Simulation summary

Calculations on the MoF5 adsorbate on the Si termination of hexagonal MoSi2(10-11) with rev-vdW-DF2 (remark: this method missed its lab check; the surface itself rearranges) yield an adsorption energy (negative if bound) of -2.34 eV and a formation energy (against Mo(s), HF(g) and H2(g)) of -2.96 eV.
With HSE06-D3//r²SCAN+rVV10, we obtain for (benzene)(1,3-cyclohexadiene)ruthenium adsorbed on amorphous SiO2 with 4.1 OH per nm² (undissociated, 0.69 molecules/nm²) (remark: the same calculation in r2SCAN+rVV10 missed its lab check; one small patch, and a learned potential made the glass; the surface is metastable, as it has a lower form) an adsorption energy (negative if bound) of -1.13 eV.
With optB88-vdW//rev-vdW-DF2, we obtain for CH3CH(CH3)OH on (131)-oriented C54 TiSi2 with a mixed Si/Ti terminating layer (crystal axes chosen so that a < b < c) (remark: the same calculation in rev-vdW-DF2 missed its lab check) an adsorption energy (negative if bound) of -1.55 eV and a formation energy (against CH4(g), H2O(g) and H2(g)) of 0.57 eV.
With ωB97M-V//r²SCAN+rVV10, we obtain for Hf(NEtMe)4 adsorbed on Si(100)-(2×1), with one H on each dimer atom (undissociated, 0.42 molecules/nm²) (remark: not checked against measurements) an adsorption energy (negative if bound) of -0.89 eV.
With rev-vdW-DF2, we obtain for CHF3 on the TiN(111) surface passivated by a complete layer of NH where the next N layer would be (undissociated, 1.08 molecules/nm²) (remark: not checked against measurements; an idealized termination) an adsorption energy (negative if bound) of -0.25 eV.
With HSE06-D3//r²SCAN+rVV10, we obtain for NH3 on clean InAs(110) (undissociated, 0.64 molecules/nm²) (remark: the same calculation in r2SCAN+rVV10 missed its lab check) an adsorption energy (negative if bound) of -1.17 eV.
With r²SCAN+rVV10, we obtain for AlMeCl2 adsorbed on fluorinated α-Al2O3(0001), with 15.3 bridging F per nm² (undissociated, 0.73 molecules/nm²) (remark: not checked against measurements; counts from the monomer, though the vapour can be largely dimers) an adsorption energy (negative if bound) of -0.42 eV.
With ωB97M-V//r²SCAN+rVV10, we obtain for TiCl4 on GaN(0001) with 0.75 Cl per top Ga atom (undissociated, 0.95 molecules/nm²) (remark: not checked against measurements; the slab has an unscreened polarization field) an adsorption energy (negative if bound) of -0.43 eV.
With rev-vdW-DF2, we obtain for Cl* on Co/Si-terminated CoSi2(110) (remark: this method missed its lab check) an adsorption energy (negative if bound) of -3.38 eV and a formation energy (against HCl(g) and H2(g)) of -1.10 eV.
With RPA@PBEsol//r²SCAN+rVV10, we obtain for NH3 adsorbed on β-Si3N4(0001) with 6.0 Si-H and 6.0 NH per nm² (coverage 0.67 per nm², intact) (remark: not checked against measurements) an adsorption energy (negative if bound) of -0.26 eV.
Calculations on XeF2 adsorbed on hydroxylated monoclinic HfO2(-111), with 2.3 terminal OH, 2.3 bridging OH and 2.3 H2O per nm² (coverage 0.76 per nm², intact) with ωB97M-V//r²SCAN+rVV10 (remark: not checked against measurements; at best metastable, as a reacted form is lower in r2SCAN+rVV10) yield an adsorption energy (negative if bound) of -0.59 eV.
Calculations on HI adsorbed on Si-terminated MnP-type RhSi(011) (axes b < a < c) with r²SCAN+rVV10//rev-vdW-DF2 (remark: the same calculation in rev-vdW-DF2 missed its lab check; some starts fell apart, so it may be short-lived) yield an adsorption energy (negative if bound) of -0.51 eV.